Ba3P6O6N8 (space group P-3), (10-10) surface by r2SCAN+rVV10 (remark: about 1.9 eV less on a face of like energy) => semilocal ionization energy 5.20 eV, semi-local DFT electron affinity (EA) 0.09 eV
ReVZrO8 (001) surface (space group No. 4) by r2SCAN+rVV10 => semilocal ionization energy 8.96 eV, semi-local DFT electron affinity (EA) 6.86 eV
Ga7PbO9F7 (100) surface (space group No. 3) by r2SCAN+rVV10 => semilocal ionization energy 8.18 eV, semi-local DFT electron affinity (EA) 6.09 eV
GaO2H2F (100) surface (space group No. 19), atoms: as cut, against: InP by r2SCAN+rVV10 => semilocal ionization energy 9.00 eV, semi-local DFT electron affinity (EA) 4.23 eV
PdGaF7 (space group P21/c), (100) surface by r2SCAN+rVV10 => semilocal ionization energy 10.18 eV, semi-local DFT electron affinity (EA) 9.39 eV
InSiAsO6 (2-1-12) surface (space group No. 149) by r2SCAN+rVV10 (remark: about 0.7 eV less on a face of like energy) => semilocal ionization energy 8.39 eV, semi-local DFT electron affinity (EA) 4.92 eV
Tm2Hf2O7 (space group Ama2), (110) surface, against: InP by r²SCAN (remark: 4f levels left out) => semilocal ionization energy 6.75 eV, semi-local DFT electron affinity (EA) 2.43 eV
NbAgRbCsS4 (010) surface (space group No. 15), against: InP by r2SCAN+rVV10 (remark: about 0.4 eV more on a face of like energy) => semilocal ionization energy 4.67 eV, semi-local DFT electron affinity (EA) 2.18 eV